Relaxed structures from a DFT study of Zn(C2H5)2 adsorbed on Rh(111) precovered with 15.9 Zn per nm²

They can include metastable forms and reference structures, such as a clean host or a free molecule. Learned potentials proposed many of the starting structures, and made any amorphous part.

A slab (C4H10Rh64Zn17), relaxed in rev-vdW-DF2 with the first 32 atoms held:
95
Lattice="10.7803 0 0 -5.3901 9.336 0 0 0 27.5" pbc="T T F"
Rh 0 1.556 6
Rh 2.695 1.556 6
Rh 5.39 1.556 6
Rh 8.085 1.556 6
Rh -1.347 3.89 6
Rh 1.347 3.89 6
Rh 4.043 3.89 6
Rh 6.738 3.89 6
Rh -2.695 6.224 6
Rh 0 6.224 6
Rh 2.695 6.224 6
Rh 5.39 6.224 6
Rh -4.043 8.558 6
Rh -1.348 8.558 6
Rh 1.348 8.558 6
Rh 4.043 8.558 6
Rh 1.347 0.778 8.2
Rh 4.043 0.778 8.2
Rh 6.738 0.778 8.2
Rh 9.433 0.778 8.2
Rh 0 3.112 8.2
Rh 2.695 3.112 8.2
Rh 5.39 3.112 8.2
Rh 8.085 3.112 8.2
Rh -1.347 5.446 8.2
Rh 1.347 5.446 8.2
Rh 4.043 5.446 8.2
Rh 6.738 5.446 8.2
Rh -2.695 7.78 8.2
Rh 0 7.78 8.2
Rh 2.695 7.78 8.2
Rh 5.39 7.78 8.2
Rh 2.691 0.002 10.365
Rh 8.081 0.002 10.371
Rh 10.775 0.001 10.372
Rh -1.35 2.336 10.368
Rh 1.345 2.335 10.367
Rh 4.039 2.339 10.371
Rh 6.734 2.336 10.368
Rh -0.003 4.67 10.368
Rh 2.693 4.671 10.371
Rh 5.387 4.669 10.371
Rh 8.082 4.67 10.369
Rh -1.35 7.005 10.367
Rh 1.346 7.004 10.371
Rh 4.042 7.005 10.371
Rh 6.734 7.002 10.372
Rh 0 9.335 10.371
Rh -0.002 1.56 12.579
Rh 2.691 1.555 12.576
Rh 5.385 1.557 12.572
Rh 8.082 1.56 12.577
Rh -1.35 3.892 12.582
Rh 1.343 3.892 12.58
Rh 4.038 3.894 12.596
Rh 6.736 3.892 12.578
Rh -2.696 6.227 12.578
Rh -0.004 6.226 12.578
Rh 2.692 6.227 12.58
Rh 5.385 6.226 12.589
Rh -4.046 8.56 12.581
Rh -1.354 8.56 12.576
Rh 1.346 8.558 12.598
Rh 4.038 8.56 12.587
Zn 1.337 0.782 14.722
Zn 4.032 0.782 14.72
Zn 6.721 0.798 14.708
Zn 9.428 0.799 14.709
Zn -0.009 3.119 14.724
Zn 2.678 3.102 14.711
Zn 5.389 3.104 14.708
Zn 8.078 3.12 14.726
Zn 1.33 5.449 14.716
Zn 4.032 5.447 14.739
Zn 6.747 5.45 14.708
Zn -1.354 5.451 14.724
Zn -2.708 7.787 14.723
Zn -0.03 7.786 14.71
Zn 2.687 7.789 14.739
Zn 5.388 7.789 14.721
Zn 3.339 6.607 17.102
H 5.005 4.524 17.268
H 1.704 8.716 17.279
H 9.434 0.377 17.53
H 2.687 3.48 17.518
C 4.23 4.99 17.894
C 2.471 8.233 17.901
C 3.209 3.957 18.367
C 3.511 9.245 18.378
H 4.756 5.447 18.753
H 1.938 7.781 18.759
H 3.684 3.144 18.943
H 8.441 0.731 18.954
H 2.433 4.402 19.009
H 4.278 8.784 19.021

A slab (C4H10Rh64Zn17), relaxed in rev-vdW-DF2 with the first 32 atoms held:
95
Lattice="10.7803 0 0 -5.3901 9.336 0 0 0 27.5" pbc="T T F"
Rh 0 1.556 6
Rh 2.695 1.556 6
Rh 5.39 1.556 6
Rh 8.085 1.556 6
Rh -1.347 3.89 6
Rh 1.347 3.89 6
Rh 4.043 3.89 6
Rh 6.738 3.89 6
Rh -2.695 6.224 6
Rh 0 6.224 6
Rh 2.695 6.224 6
Rh 5.39 6.224 6
Rh -4.043 8.558 6
Rh -1.348 8.558 6
Rh 1.348 8.558 6
Rh 4.043 8.558 6
Rh 1.347 0.778 8.2
Rh 4.043 0.778 8.2
Rh 6.738 0.778 8.2
Rh 9.433 0.778 8.2
Rh 0 3.112 8.2
Rh 2.695 3.112 8.2
Rh 5.39 3.112 8.2
Rh 8.085 3.112 8.2
Rh -1.347 5.446 8.2
Rh 1.347 5.446 8.2
Rh 4.043 5.446 8.2
Rh 6.738 5.446 8.2
Rh -2.695 7.78 8.2
Rh 0 7.78 8.2
Rh 2.695 7.78 8.2
Rh 5.39 7.78 8.2
Rh 2.692 0.003 10.37
Rh 5.387 0.002 10.37
Rh 8.082 0.002 10.369
Rh 10.777 0.002 10.369
Rh 1.344 2.335 10.369
Rh 4.04 2.336 10.37
Rh 6.734 2.336 10.37
Rh 9.429 2.336 10.369
Rh -0.003 4.67 10.369
Rh 2.692 4.67 10.369
Rh 5.387 4.67 10.37
Rh 8.082 4.67 10.369
Rh -1.35 7.003 10.37
Rh 1.344 7.004 10.37
Rh 4.039 7.004 10.37
Rh 6.735 7.004 10.369
Rh -0.004 1.558 12.581
Rh 2.691 1.559 12.585
Rh 5.387 1.558 12.581
Rh 8.082 1.558 12.582
Rh -1.352 3.892 12.58
Rh 1.343 3.892 12.577
Rh 4.039 3.893 12.582
Rh 6.734 3.892 12.581
Rh -2.7 6.226 12.581
Rh -0.003 6.226 12.585
Rh 2.692 6.226 12.583
Rh 5.386 6.226 12.582
Rh -4.047 8.56 12.581
Rh -1.351 8.56 12.579
Rh 1.344 8.561 12.581
Rh 4.039 8.56 12.581
Zn 1.336 0.782 14.716
Zn 4.035 0.782 14.719
Zn 6.728 0.784 14.725
Zn 9.422 0.785 14.723
Zn -0.011 3.119 14.722
Zn 2.682 3.123 14.718
Zn 5.383 3.119 14.72
Zn 8.076 3.117 14.723
Zn 1.341 5.445 14.722
Zn -1.361 5.451 14.715
Zn 4.034 5.454 14.724
Zn 6.726 5.452 14.723
Zn -2.705 7.787 14.722
Zn -0.011 7.79 14.717
Zn 2.687 7.788 14.72
Zn 5.38 7.785 14.723
H 1.197 1.156 17.539
H 3.4 2.47 17.452
H -1.257 5.284 17.526
H 0.947 6.601 17.456
Zn 1.698 4.252 18.12
C 2.696 2.575 18.296
C 0.699 5.929 18.296
C 1.833 1.314 18.428
C -0.822 5.768 18.418
H 2.444 0.402 18.546
H -1.334 6.739 18.535
H 3.329 2.694 19.194
H 1.099 6.425 19.199
H 1.155 1.367 19.294
H -1.102 5.145 19.282

A slab (C4H10Rh64Zn17), relaxed in rev-vdW-DF2 with the first 32 atoms held:
95
Lattice="10.7803 0 0 -5.3901 9.336 0 0 0 27.5" pbc="T T F"
Rh 0 1.556 6
Rh 2.695 1.556 6
Rh 5.39 1.556 6
Rh 8.085 1.556 6
Rh -1.347 3.89 6
Rh 1.347 3.89 6
Rh 4.043 3.89 6
Rh 6.738 3.89 6
Rh -2.695 6.224 6
Rh 0 6.224 6
Rh 2.695 6.224 6
Rh 5.39 6.224 6
Rh -4.043 8.558 6
Rh -1.348 8.558 6
Rh 1.348 8.558 6
Rh 4.043 8.558 6
Rh 1.347 0.778 8.2
Rh 4.043 0.778 8.2
Rh 6.738 0.778 8.2
Rh 9.433 0.778 8.2
Rh 0 3.112 8.2
Rh 2.695 3.112 8.2
Rh 5.39 3.112 8.2
Rh 8.085 3.112 8.2
Rh -1.347 5.446 8.2
Rh 1.347 5.446 8.2
Rh 4.043 5.446 8.2
Rh 6.738 5.446 8.2
Rh -2.695 7.78 8.2
Rh 0 7.78 8.2
Rh 2.695 7.78 8.2
Rh 5.39 7.78 8.2
Rh 2.691 0.002 10.371
Rh 5.385 0.002 10.372
Rh 8.082 0.001 10.365
Rh -1.351 2.339 10.371
Rh 1.344 2.335 10.368
Rh 4.041 2.336 10.368
Rh 6.736 2.335 10.367
Rh -2.697 4.67 10.372
Rh -0.003 4.669 10.371
Rh 2.692 4.67 10.369
Rh 5.388 4.67 10.368
Rh -4.044 7.003 10.371
Rh -1.349 7.005 10.371
Rh 1.344 7.002 10.371
Rh 4.04 7.004 10.367
Rh -5.39 9.335 10.371
Rh -0.005 1.557 12.572
Rh 2.692 1.56 12.577
Rh 5.388 1.56 12.579
Rh 8.081 1.555 12.576
Rh -1.352 3.894 12.598
Rh 1.346 3.891 12.577
Rh 4.04 3.892 12.582
Rh 6.733 3.892 12.58
Rh -2.698 6.226 12.581
Rh -0.005 6.226 12.586
Rh 2.694 6.227 12.579
Rh 5.386 6.225 12.579
Rh -4.044 8.558 12.597
Rh -1.352 8.559 12.587
Rh 1.344 8.56 12.581
Rh 4.036 8.56 12.576
Zn 1.331 0.798 14.708
Zn 4.037 0.799 14.709
Zn 6.728 0.781 14.723
Zn 9.422 0.783 14.72
Zn -0.001 3.104 14.708
Zn 2.688 3.119 14.726
Zn 5.381 3.12 14.725
Zn 8.065 3.1 14.711
Zn 1.352 5.448 14.708
Zn 6.721 5.448 14.718
Zn -1.355 5.451 14.74
Zn 4.035 5.451 14.724
Zn -2.704 7.788 14.74
Zn -0.003 7.79 14.719
Zn 2.683 7.787 14.723
Zn 5.361 7.785 14.71
Zn -2.036 6.616 17.114
H -1.028 4.146 17.268
H -3.674 8.722 17.272
H 4.063 0.386 17.522
H 1.007 5.68 17.531
C -1.058 5.046 17.899
C -2.905 8.248 17.899
C 0.341 5.431 18.376
C -1.871 9.27 18.37
H -1.714 4.803 18.756
H -3.438 7.802 18.76
H 3.05 0.767 18.924
H 0.827 4.609 18.93
H 0.328 6.309 19.041
H -1.114 8.822 19.033

A slab (C4H10Rh64Zn17), relaxed in rev-vdW-DF2 with the first 32 atoms held:
95
Lattice="10.7803 0 0 -5.3901 9.336 0 0 0 27.5" pbc="T T F"
Rh 0 1.556 6
Rh 2.695 1.556 6
Rh 5.39 1.556 6
Rh 8.085 1.556 6
Rh -1.347 3.89 6
Rh 1.347 3.89 6
Rh 4.043 3.89 6
Rh 6.738 3.89 6
Rh -2.695 6.224 6
Rh 0 6.224 6
Rh 2.695 6.224 6
Rh 5.39 6.224 6
Rh -4.043 8.558 6
Rh -1.348 8.558 6
Rh 1.348 8.558 6
Rh 4.043 8.558 6
Rh 1.347 0.778 8.2
Rh 4.043 0.778 8.2
Rh 6.738 0.778 8.2
Rh 9.433 0.778 8.2
Rh 0 3.112 8.2
Rh 2.695 3.112 8.2
Rh 5.39 3.112 8.2
Rh 8.085 3.112 8.2
Rh -1.347 5.446 8.2
Rh 1.347 5.446 8.2
Rh 4.043 5.446 8.2
Rh 6.738 5.446 8.2
Rh -2.695 7.78 8.2
Rh 0 7.78 8.2
Rh 2.695 7.78 8.2
Rh 5.39 7.78 8.2
Rh 2.691 0.002 10.37
Rh 5.387 0.002 10.37
Rh 8.082 0.002 10.37
Rh 10.777 0.002 10.37
Rh 1.344 2.337 10.369
Rh 4.039 2.336 10.369
Rh 6.735 2.336 10.37
Rh 9.43 2.336 10.37
Rh -0.002 4.67 10.37
Rh 2.692 4.67 10.369
Rh 5.387 4.67 10.369
Rh 8.081 4.67 10.37
Rh -1.351 7.004 10.369
Rh 1.344 7.004 10.369
Rh 4.039 7.004 10.369
Rh 6.735 7.004 10.37
Rh -0.004 1.558 12.581
Rh 2.691 1.558 12.58
Rh 5.386 1.558 12.582
Rh 8.082 1.558 12.581
Rh -1.352 3.893 12.579
Rh 1.345 3.892 12.585
Rh 4.039 3.893 12.579
Rh 6.733 3.893 12.584
Rh -2.699 6.227 12.582
Rh -0.004 6.227 12.581
Rh 2.691 6.227 12.58
Rh 5.386 6.227 12.581
Rh -4.046 8.559 12.582
Rh -1.352 8.56 12.582
Rh 1.344 8.559 12.582
Rh 4.039 8.56 12.582
Zn 1.337 0.781 14.714
Zn 4.03 0.783 14.724
Zn 6.729 0.782 14.716
Zn 9.421 0.784 14.723
Zn -0.015 3.119 14.716
Zn 2.693 3.117 14.722
Zn 5.374 3.118 14.717
Zn 8.077 3.118 14.72
Zn -1.358 5.451 14.723
Zn 1.337 5.455 14.72
Zn 4.031 5.453 14.722
Zn 6.728 5.455 14.72
Zn -2.704 7.785 14.724
Zn -0.012 7.786 14.723
Zn 2.685 7.785 14.724
Zn 5.379 7.784 14.723
H 1.39 3.351 17.443
H 1.423 0.783 17.529
H 6.194 3.379 17.451
H 6.21 0.814 17.559
Zn 3.795 2.819 18.118
C 1.842 2.803 18.287
C 5.746 2.831 18.299
C 1.217 1.409 18.415
C 6.396 1.449 18.442
H 0.119 1.454 18.522
H 7.491 1.516 18.561
H 1.613 3.404 19.186
H 5.963 3.445 19.192
H 1.608 0.86 19.287
H 6.007 0.899 19.314

A slab (C4H10Rh64Zn17), relaxed in rev-vdW-DF2 with the first 32 atoms held:
95
Lattice="10.7803 0 0 -5.3901 9.336 0 0 0 27.5" pbc="T T F"
Rh 0 1.556 6
Rh 2.695 1.556 6
Rh 5.39 1.556 6
Rh 8.085 1.556 6
Rh -1.347 3.89 6
Rh 1.347 3.89 6
Rh 4.043 3.89 6
Rh 6.738 3.89 6
Rh -2.695 6.224 6
Rh 0 6.224 6
Rh 2.695 6.224 6
Rh 5.39 6.224 6
Rh -4.043 8.558 6
Rh -1.348 8.558 6
Rh 1.348 8.558 6
Rh 4.043 8.558 6
Rh 1.347 0.778 8.2
Rh 4.043 0.778 8.2
Rh 6.738 0.778 8.2
Rh 9.433 0.778 8.2
Rh 0 3.112 8.2
Rh 2.695 3.112 8.2
Rh 5.39 3.112 8.2
Rh 8.085 3.112 8.2
Rh -1.347 5.446 8.2
Rh 1.347 5.446 8.2
Rh 4.043 5.446 8.2
Rh 6.738 5.446 8.2
Rh -2.695 7.78 8.2
Rh 0 7.78 8.2
Rh 2.695 7.78 8.2
Rh 5.39 7.78 8.2
Rh 2.694 0.001 10.372
Rh 5.388 0.002 10.371
Rh 10.777 0.001 10.366
Rh -1.349 2.339 10.371
Rh 1.344 2.336 10.367
Rh 4.039 2.336 10.368
Rh 6.735 2.335 10.368
Rh -0.004 4.67 10.371
Rh 2.692 4.67 10.368
Rh 5.387 4.67 10.368
Rh 8.082 4.669 10.371
Rh -1.352 7.005 10.37
Rh 1.343 7.004 10.372
Rh 4.039 7.004 10.368
Rh 6.736 7.003 10.371
Rh 2.69 9.335 10.37
Rh -0.002 1.555 12.576
Rh 2.689 1.56 12.578
Rh 5.386 1.56 12.578
Rh 8.083 1.558 12.571
Rh -1.351 3.894 12.598
Rh 1.344 3.893 12.579
Rh 4.038 3.892 12.581
Rh 6.732 3.892 12.577
Rh -2.697 6.226 12.587
Rh -0.005 6.227 12.579
Rh 2.691 6.226 12.58
Rh 5.384 6.227 12.578
Rh -4.046 8.56 12.581
Rh -1.35 8.559 12.59
Rh 1.342 8.559 12.596
Rh 4.042 8.561 12.577
Zn 1.339 0.781 14.724
Zn 4.024 0.801 14.707
Zn 6.736 0.799 14.708
Zn 9.425 0.783 14.72
Zn 0 3.1 14.71
Zn 2.684 3.121 14.725
Zn 5.377 3.119 14.726
Zn 8.066 3.104 14.709
Zn -1.361 5.449 14.739
Zn 1.343 5.447 14.717
Zn 6.713 5.449 14.708
Zn 4.031 5.451 14.723
Zn -2.711 7.791 14.721
Zn -0.004 7.788 14.739
Zn 2.702 7.787 14.711
Zn 5.382 7.786 14.722
Zn -0.675 6.616 17.093
H -1.696 4.151 17.281
H 0.313 9.096 17.269
H 7.061 5.691 17.536
H 2.362 7.596 17.531
C -1.654 5.058 17.901
C 0.285 8.191 17.893
C -3.046 5.464 18.381
C 1.684 7.81 18.375
H -0.379 8.421 18.747
H -0.993 4.822 18.756
H 7.251 4.661 18.965
H -3.021 6.362 19.02
H 1.675 6.913 19.014
H 2.151 8.622 18.96
